Calculated properties

Cs2K2OsO4 (C2/m), (010) surface, 9.6 Å film
functional: r2SCAN
valence band maximum below the vacuum level: 2.52 eV

tetragonal MnFe2Pt2Ni5 (P4/mmm), Au_Ni (next to 4 Fe, 4 Ni and 4 Pt), 10% Au
functional: PBEsol
density of states N(E) averaged over approximately EF ± 0.4 eV: 1.214 states/eV per atom
near-EF spin polarization: -22.35 %
total magnetic moment per cell: 22.97 μ_B
maximum spin magnetic moment on a single atom: 3.142 μ_B

rhombohedral NaLi2InF6 (R3), Zn_Li (site 1 of 2), 1 in 8
functional: r2SCAN+rVV10
theoretical largest eigenvalue gap in the neighborhood of the Fermi level: 4.848 eV
theoretical HOMO-LUMO energy gap ΔEHL: 0.000 eV

(110)-oriented tetragonal Nb5Mo4Ru surface (P4/mmm), 9.0 Å film
functional: r2SCAN
avg. NN distance rNN: 2.688 Å
film thickness t from the outermost nuclear positions: 6.730 Å
shortest nearest-neighbor distance: 2.552 Å

(100)-oriented orthorhombic Sb4Se3Te3 surface (Immm), 8.5 Å film
functional: HSE06
remark: doubtful
density of states N(E) averaged over approximately EF ± 0.2 eV: 0.291 states/eV per atom

(110)-oriented Heusler MnRu2Ga surface (Fm-3m), 6.3 Å film
functional: PBEsol
remark: not the ground state
surface energy: 2.58 J m-2

rhombohedral Sr2InGa3O8 (R-3m)
functional: PBEsol
compression modulus: 138 GPa

Mg3CdO4 (Pmn21), Hg substituting for Cd, 1 in 4
functional: r2SCAN
a: 6.705 Å
unit cell dimension b: 5.799 Å
cell parameter along the c axis: 5.296 Å
mean dopant–neighbour distance over the 4 closest atoms: 2.265 Å
volume change per atom: 0.519 %

orthorhombic Ba3SrO4 (Amm2)
functional: r2SCAN
remark: doubtful: two programs disagree under PBEsol
V/N: 26.0 Å3/atom

(001)-oriented orthorhombic ScNiAl2 surface (Cmcm), 6.6 Å film
functional: PBEsol
density of states N(E) averaged over approximately EF ± 0.2 eV: 0.811 states/eV per atom

orthorhombic AgCNS (Pnnm), W_Ag, 25% W
functional: HSE06
theoretical HOMO-LUMO energy gap ΔEHL: 0.000 eV

In8Te3Se3S2 (Pm), neutral S-on-In antisite (site 8 of 8), 32-atom cell, from the pure elements
functional: rVV10
E_f: 1.46 eV

Ge2Si3 (I-4m2), Sn substituting for Si (site 2 of 3), 1 in 18
functional: HSE06
theoretical largest eigenvalue gap in the neighborhood of the Fermi level: 0.992 eV
theoretical HOMO-LUMO energy gap ΔEHL: 0.992 eV

rhombohedral Y4Cu2ZnGa (R-3m), Zn_Y (q = 0) (next to 4 Cu, 3 Ga and 1 Zn), 32-atom cell
functional: HSE06
density of states N(E) averaged over approximately EF ± 0.4 eV: 0.513 states/eV per atom

hexagonal CaPt3B (P-6m2), Pt_B (q = 0), 30-atom cell, from the pure elements
functional: r2SCAN+SOC
remark: doubtful: it includes the strain energy of another functional's geometry
E_f: 2.21 eV

hexagonal YRu6As4 (P-6m2), Y_i (q = 0), 33-atom cell, from the pure elements
functional: PBEsol
E_f: 5.17 eV

cubic Mg4Rh7As6 (Im-3m), Mn_Mg, 1 in 8
functional: AM05
density of states N(E) averaged over approximately EF ± 0.4 eV: 0.369 states/eV per atom
near-EF spin polarization: -2.15 %
total magnetic moment per cell: 4.236 μ_B
maximum spin magnetic moment on a single atom: 3.962 μ_B

cubic La3Sb (Pm-3m)
functional: HSE06
density of states N(E) averaged over approximately EF ± 0.4 eV: 0.959 states/eV per atom

γ-pentaniobium trisilicide, Cd_Nb (8-fold site), 1 in 20
functional: r2SCAN+rVV10
density of states N(E) averaged over approximately EF ± 0.4 eV: 0.626 states/eV per atom

WPt8 (I4/mmm), Ag substituting for Pt (next to 10 Pt and 2 W), 1 in 24
functional: GAM
density of states N(E) averaged over approximately EF ± 0.4 eV: 0.795 states/eV per atom

hexagonal La2RhAs2 (P63/mmc)
functional: r2SCAN
V/N: 25.1 Å3/atom

wolframite-type magnesium molybdate, P_O (next to 1 Mg and 2 Mo), 6.25% P
functional: PBEsol
total magnetic moment per cell: 0.999 μ_B
maximum spin magnetic moment on a single atom: 0.377 μ_B

(100)-oriented monoclinic Fe3PdNi6 surface (P21/m), 12.6 Å film
functional: PET-OMat-S (machine-learned potential)
surface energy: 2.16 J m-2

orthorhombic BaLaAuTe3 (Cmcm), Mg_Au, 1 in 6
functional: MACE-MPA-0 (machine-learned potential)
substitution energy E_sub: -0.70 eV

orthorhombic WSSe (Pnma), sheet, 1 layer
functional: rVV10
formation energy from the elements: -0.59 eV atom⁻¹

TaNbAgS4, neutral Ta vacancy in a sheet, 28-atom cell
functional: r2SCAN
density of states N(E) averaged over approximately EF ± 0.4 eV: 0.416 states/eV per atom

hexagonal magnesium boron nitride (Mg3BN3) (P63/m)
functional: PBEsol
ε(0): 12.3

orthorhombic calcium orthostannate (Ca2SnO4) (Pbam), Sc_Ca, 1 in 8
functional: r2SCAN
substitution energy E_sub: 0.48 eV

Zr4Ag (I4/mmm)
functional: r2SCAN
theoretical bandgap energy: 0.00 eV

(100)-oriented tetragonal PuPt2Si2 surface (P4/nmm), 4.2 Å film
functional: r2SCAN
remark: not the ground state
workfunction: 4.30 eV

(010)-oriented monoclinic IrTe5 surface (C2/m), 4.1 Å film
functional: HSE06
theoretical bandgap energy: 0.00 eV

(010)-oriented monoclinic Cu2CdGeSSe3 surface (Cm), 16.0 Å film
functional: PBEsol+D3(BJ)
remark: doubtful: it includes the strain energy of another functional's geometry
surface energy: 0.84 J m-2